Computed values

[MACE-MPA-0 (machine-learned potential)] Pd7Cu4In (P-1), neutral Pd-on-Cu antisite (next to 3 Cu and 9 Pd), 24-atom cell, from the pure elements: formation enthalpy = 0.07 eV